First-principles data

When Mn2FeAl (Imm2) is calculated with DFT (r2SCAN), the first-neighbor distance r(Mn–Fe) is 2.50 Å, the shortest Mn–Mn distance is 2.56 Å and the first-neighbor distance r(Fe–Al) is 2.58 Å. When RuAs4 (P21/c) is calculated with DFT (r2SCAN), the shortest As–As distance is 2.41 Å and the first-neighbor distance r(Ru–As) is 2.49 Å. When trigonal Mg6Rh2Ir (P-3m1) is calculated with DFT (r2SCAN), the first-neighbor distance r(Mg–Ir) is 2.54 Å and the first-neighbor distance r(Mg–Rh) is 2.64 Å. When orthorhombic BiP5O14 (Pnma) is calculated with DFT (r2SCAN), the first-neighbor distance r(P–O) is 1.46 Å and the first-neighbor distance r(Bi–O) is 2.32 Å. We ran DFT (r2SCAN) on monoclinic Li3Y2PaS6 (C2/m) and found that its first-neighbor distance r(Li–S) is 2.70 Å, its first-neighbor distance r(Pa–S) is 2.75 Å and its first-neighbor distance r(Y–S) is 2.75 Å. We ran DFT (r2SCAN) on monoclinic PbCuP2O7 (P21/c) and found that its first-neighbor distance r(P–O) is 1.51 Å, its first-neighbor distance r(Cu–O) is 1.94 Å and its first-neighbor distance r(Pb–O) is 2.49 Å. When tetragonal K2Na2SeS (P4mm) is calculated with r2SCAN+rVV10, the first-neighbor distance r(Na–S) is 2.80 Å, the first-neighbor distance r(Na–Se) is 2.88 Å, the first-neighbor distance r(K–S) is 3.19 Å and the first-neighbor distance r(K–Se) is 3.24 Å. We ran r2SCAN+rVV10 on monoclinic Al2PuCl8 (C2/c) and found that its first-neighbor distance r(Al–Cl) is 2.09 Å and its first-neighbor distance r(Pu–Cl) is 2.88 Å. When tetragonal Mn8N (P42/mnm) is calculated with DFT (r2SCAN), the first-neighbor distance r(Mn–N) is 1.92 Å and the shortest Mn–Mn distance is 2.59 Å. We ran DFT (r2SCAN) on monoclinic Ti6NbMn2 (C2/m) and found that its first-neighbor distance r(Ti–Mn) is 2.53 Å and its first-neighbor distance r(Nb–Mn) is 2.66 Å. We ran DFT (r2SCAN) on Sr2MgAu3Ga4 (P-4m2) and found that its first-neighbor distance r(Au–Ga) is 2.59 Å, its first-neighbor distance r(Mg–Ga) is 2.70 Å and its first-neighbor distance r(Sr–Au) is 3.37 Å. When orthorhombic GeIrO4 (Cmmm) is calculated with DFT (r2SCAN), the first-neighbor distance r(Ge–O) is 1.88 Å and the first-neighbor distance r(Ir–O) is 1.98 Å. When rhombohedral K4PuO6 (R-3c) is calculated with DFT (r2SCAN), the first-neighbor distance r(Pu–O) is 1.97 Å and the first-neighbor distance r(K–O) is 2.66 Å. When Yb2Te2S2O13 (P-1) is calculated with DFT (r2SCAN), the first-neighbor distance r(S–O) is 1.47 Å, the first-neighbor distance r(Te–O) is 1.81 Å and the first-neighbor distance r(Yb–O) is 2.09 Å. When trigonal KTlPuBr6 (P-31c) is calculated with r2SCAN+rVV10, the first-neighbor distance r(Pu–Br) is 2.76 Å, the first-neighbor distance r(K–Br) is 3.25 Å and the first-neighbor distance r(Tl–Br) is 3.26 Å. We ran DFT (r2SCAN) on rhombohedral Ba6W2ON6 (R-3) and found that its first-neighbor distance r(W–N) is 1.85 Å and its first-neighbor distance r(Ba–O) is 2.70 Å.